gas-phase ligand exchange Ir(acac)(CO)2 + SiH3N(CH3)2 → Ir(N(CH3)2)(CO)2 + SiH3OC(CH3)(CHC(CH3)(O)), acac: acetylacetonate
functional: ωB97M-V//ωB97X-D3(BJ)
Eckart tunneling factor at the highest transition state (100 °C): 1
Eckart tunneling factor at the highest transition state (200 °C): 1
Eckart tunneling factor at the highest transition state (300 °C): 1
Eckart tunneling factor at the highest transition state (400 °C): 1